| Compound | Case | Method | Remark | Core-level C 1s binding-energy shift (relative to C bonded to 3 H and O in gaseous Si(nPr)(OMe)3, a mean over 3 such atoms) [eV] |
|---|---|---|---|---|
| amorphous SiO2 with 4.1 Si-CH3 per nm² | C atom (in a molecule with no bond to the surface; bonded to 3 H and O; one of 3 alike) of intact adsorbed Si(nPr)(OMe)3, coverage 0.69 per nm² | PBEsol ΔSCF on r2SCAN+rVV10 geometries | not checked against measurements; one small patch, and a learned potential made the glass | -0.78 |